DFT results

With DFT-PBEsol, we obtain for Li2CuTaTe4 (P-42m, No. 111) an ε(0) of 6.5.

With SG4, we obtain for Mg2Al3GaO8 (R-3m, No. 166) an ε(0) of 8.7.

Calculations on BeHgS2 (Pmn21, No. 31) with DFT-PBEsol (remark: doubtful) yield an ε(0) of 13.3.

With DFT-PBEsol, we obtain for Cu3AgAl4O8 (R-3m, No. 166) an ε(0) of 10.0.

With DFT-PBEsol, we obtain for BaMgAsH (P4/nmm, No. 129) an ε(0) of 15.6.

With DFT-PBEsol, we obtain for YScTaNbO8 (P2, No. 3) an ε(0) of 27.5.

Calculations on Na2MgZrSe4 (P2/m, No. 10) with DFT-PBEsol (remark: doubtful) yield an ε(0) of 48.7.

With DFT-PBEsol, we obtain for MgZrIrAl (F-43m, No. 216) an ε(0) of 37.2.

Calculations on Ac4O4Br3Cl (I4mm, No. 107) with DFT-r2SCAN yield an ε(0) of 13.3.

Calculations on Lu8O8H7F (R3m, No. 160) with DFT-PBEsol yield an ε(0) of 14.7.

With DFT-PBEsol, we obtain for Na2TiF6 (P-31m) an ε(0) of 6.4.

With DFT-r2SCAN, we obtain for Rb2KTa3O9 (P3m1, No. 156) an ε(0) of 80.5.

Calculations on ZrPbO4 (I41md, No. 109) with DFT-PBEsol (remark: doubtful) yield an ε(0) of 30.1.

With DFT-PBEsol, we obtain for Ga4SeSTe4 (Cm) (remark: doubtful) an ε(0) of 13.4.

Calculations on LaSc2AlO6 (R3, No. 146) with DFT-PBEsol yield an ε(0) of 22.8.

Calculations on Na2AgCl3 (Immm) with DFT-PBEsol yield an ε(0) of 8.0.

Calculations on KAuCl2 (P63/mmc, No. 194) with DFT-PBEsol yield an ε(0) of 3.8.

Calculations on Lu2VBiO8 (I-4, No. 82) with DFT-PBEsol yield an ε(0) of 29.1.

With DFT-PBEsol, we obtain for ZnCdSn2O6 (R3, No. 146) (remark: doubtful) an ε(0) of 15.5.

Calculations on ScAl2In3N6 (P31m, No. 157) with DFT-PBEsol (remark: doubtful) yield an ε(0) of 11.6.

With DFT-PBEsol, we obtain for ScGe2TaO8 (I-4m2, No. 119) an ε(0) of 16.4.

Calculations on NaMg2AlSe4 (I-42m, No. 121) with DFT-PBEsol yield an ε(0) of 7.4.

With DFT-PBEsol, we obtain for Hg4Sr3ZnO8 (R-3m, No. 166) an ε(0) of 11.7.

With DFT-PBEsol, we obtain for K4ZnAs2 (R-3m, No. 166) (remark: doubtful) an ε(0) of 8.8.

With DFT-PBEsol, we obtain for Ba4Sr2N3H3 (C2/m, No. 12) an ε(0) of 20.2.

Calculations on BeSiSb2 (I-42d, No. 122) with DFT-PBEsol (remark: doubtful) yield an ε(0) of 14.2.

With DFT-PBEsol, we obtain for Cs2Ga2P2O (C2/m) (remark: doubtful) an ε(0) of 11.9.

With DFT-PBEsol, we obtain for CsRbH2Br4 (I422) an ε(0) of 7.5.

With DFT-PBEsol, we obtain for Li4Sr4Bi3Sb (I4mm, No. 107) (remark: doubtful) an ε(0) of 20.4.

Calculations on YAM (YAM) with DFT-r2SCAN yield an ε(0) of 13.8.

Calculations on CsLiZrF6 (P312) with DFT-PBEsol yield an ε(0) of 6.3.

Calculations on Sn6SiO8 (F-43m, No. 216) with DFT-PBEsol yield an ε(0) of 14.1.